Simulation summary

| Formula | System | Theory | Remark | Result |
|---|---|---|---|---|
| hydroxylated monoclinic ZrO2(-111) with 4.5×10¹⁴ cm⁻² bridging OH groups | reaction O-Zr(C5H5)(NMe2)2* + O3 → O-Zr(NMe2)2(C5H5O3)* (oxidant's insertion; following O-H* + ZrCp(NMe2)3 → O-Zr(C5H5)(NMe2)2* + HNMe2; the grafted Zr is bonded to two O of the surface), 1.33 nm² supercell | transition-state theory on rev-vdW-DF2//r2SCAN+rVV10 | not checked against measurements; a higher saddle may lie on the way; one determinant describes ozone poorly | log10 of the rate of crossing the barrier in s⁻¹ (from the gas at 1 Torr, per free site, 200 °C) 1.2; log10 of the rate of crossing the barrier in s⁻¹ (from the gas at 1 Torr, per free site, 300 °C) 1.3; log10 of the rate of crossing the barrier in s⁻¹ (from the gas at 1 Torr, per free site, 400 °C) 1.4 |
| amorphous Si3N4 with 4.3 NH2 and 4.3 NH per nm² | reaction [C2H3O2]* + Ru(chd)(CO)3 → [C2H3O2]Ru(chd)(CO)2* + CO (Ru(chd)(CO)3 = tricarbonyl(1,3-cyclohexadiene)ruthenium) at a full inhibitor layer of acetic acid (bound by AcOH + NH2* → C2H3O2* + NH3; 4.3 per nm²), less one molecule per cell,, 1.16 nm² cell | optB88-vdW//r2SCAN+rVV10 | not checked against measurements; its edge-sharing tetrahedra may be unusually reactive; one patch of a glass that a learned potential made; the slab has a lower form | reaction energy (from the separated reactants to the adsorbed products) 0.47 eV |